First-principles data

According to PBEsol, a neutral Te-site vacancy (V_Te) in a sheet of WTe₂ (36-atom cell) has a computed widest gap near the Fermi level of 1.012 eV and a computed gap between filled and empty levels of 1.012 eV.